With DFT-HSE06, we obtain for a S-on-O substitution paired with a Zn-on-Ga substitution in β-Ga2O3 (C2/m, no. 12) (charge 0, spin 1/2, on the Ga site with 4 O at a mean 1.84 Å and the O site with 3 Ga at a mean 1.91 Å, about Cs symmetry, nucleus: O with 4 Ga at 1.88 to 2.10 Å, 2.96 Å from the atom with the most spin, mean of 2 alike) (remark: this charge is never the stable one) a l = 1 component of the spin population in the atom's PAW sphere of 0.015 electrons.
With DFT-HSE06, we obtain for a Si-on-Zr substitution paired with an Y-on-Zr substitution in monoclinic ZrO2 (charge 0, spin 1/2, about C1 symmetry, nucleus: O with 3 Zr at 2.10 to 2.22 Å and 1 O at 2.18 Å, 2.18 Å from the atom with the most spin) (remark: a lower, rearranged state exists) a l = 1 component of the spin population in the atom's PAW sphere of 0.303 electrons.
Calculations on a La-on-Hf substitution paired with an Y-on-Hf substitution in ordered Hf0.5Zr0.5O2 (Pc, no. 7) (polar orthorhombic phase, Hf and Zr in alternate (001) planes, charge -1, spin 1/2, about C1 symmetry, nucleus: O with 1 O at 2.13 Å, 1 Hf at 2.19 Å, 2 Zr at 2.19 to 2.28 Å and 1 Y at 2.38 Å, 2.13 Å from the atom with the most spin) with DFT-HSE06 (remark: this charge is never the stable one) yield a l = 1 component of the spin population in the atom's PAW sphere of 0.326 electrons.
Calculations on a S-on-N substitution paired with a Zr-on-Al substitution in wurtzite AlN (charge 0, spin 1, about C3v symmetry, nucleus: N with 4 Al at 1.92 to 1.96 Å and 1 Zr at 2.46 Å, 2.46 Å from the atom with the most spin) with DFT-HSE06 yield a l = 1 component of the spin population in the atom's PAW sphere of 0.012 electrons.
With DFT-HSE06, we obtain for a Mg-on-Hf substitution paired with a Ta-on-Hf substitution in polar orthorhombic HfO2 (Pca21, no. 29) (charge 0, spin 1/2, about C1 symmetry, nucleus: O with 1 Mg at 2.10 Å and 2 Hf at 2.24 Å, with the most spin) (remark: this charge is never the stable one; the electron may be partly the host's own) a l = 1 component of the spin population in the atom's PAW sphere of 0.680 electrons.
With DFT-HSE06, we obtain for a N-on-O substitution paired with a Ti-on-In substitution in c-In2O3 (charge +1, spin 1/2, on the In site with 6 O at a mean 2.19 Å, about C1 symmetry, nucleus: O with 3 In at 2.12 to 2.25 Å and 1 Ti at 2.14 Å, 2.58 Å from the atom with the most spin) (remark: this charge is never the stable one) a l = 1 component of the spin population in the atom's PAW sphere of 0.083 electrons.
Calculations on a Ni-on-Ti substitution in rutile TiO2 (P42/mnm, no. 136) (charge +2, spin 1, about Cs symmetry, nucleus: O with 1 Ni at 1.87 Å and 2 Ti at 1.93 to 2.10 Å, 2.6 Å from the atom with the most spin) with DFT-HSE06 (remark: a lower, rearranged state exists; the ground state is unsure) yield a l = 1 component of the spin population in the atom's PAW sphere of 0.053 electrons.
Calculations on a Cr-on-Al substitution in α-Al2O3 (R-3c, no. 167) (charge -1, spin 2, about C1 symmetry, nucleus: O with 3 Al at 1.80 to 1.91 Å and 1 Cr at 2.02 Å, 2.02 Å from the atom with the most spin) with DFT-HSE06 yield a l = 1 component of the spin population in the atom's PAW sphere of 0.016 electrons.
Calculations on S on O's site next to a vacancy of Si in α-quartz SiO2 (P3221) (charge +1, spin 1/2, about C1 symmetry, nucleus: O with 2 Si at 1.61 to 1.62 Å, 3.5 Å from the atom with the most spin) with DFT-HSE06 (remark: this charge is never the stable one) yield a l = 1 component of the spin population in the atom's PAW sphere of 0.003 electrons.
With DFT-HSE06, we obtain for an Al-on-Si substitution paired with a Si-on-Hf antisite defect in hafnon (HfSiO4) (charge -2, spin 1/2, about C1 symmetry, nucleus: O with 2 Si at 1.65 to 1.77 Å and 1 Hf at 2.25 Å, 1.77 Å from the atom with the most spin) a l = 1 component of the spin population in the atom's PAW sphere of 0.024 electrons.
Calculations on a Ru-on-Ga substitution in wurtzite GaN (charge +2, spin 1/2, about Cs symmetry, nucleus: N with 1 Ru at 1.88 Å and 3 Ga at 2.02 to 2.07 Å, 1.88 Å from the atom with the most spin) with DFT-HSE06 yield a l = 1 component of the spin population in the atom's PAW sphere of 0.036 electrons.
With DFT-HSE06, we obtain for a N-on-O substitution paired with an O vacancy in A-type La2O3 (charge 0, spin 1/2, on the O site with 6 La at a mean 2.73 Å and the O site with 4 La at a mean 2.39 Å, about Cs symmetry, nucleus: O with 4 La at 2.30 to 2.45 Å, 2.3 Å from the atom with the most spin) a l = 1 component of the spin population in the atom's PAW sphere of 0.003 electrons.
Calculations on O on N's site next to a vacancy of B in h-BN (P63/mmc) (at the measured lattice, charge 0, spin 1, about C2v symmetry, nucleus: O with 2 B at 1.38 Å, part of the defect, 2.76 Å from the atom with the most spin) with DFT-HSE06 yield a l = 1 component of the spin population in the atom's PAW sphere of 0.032 electrons.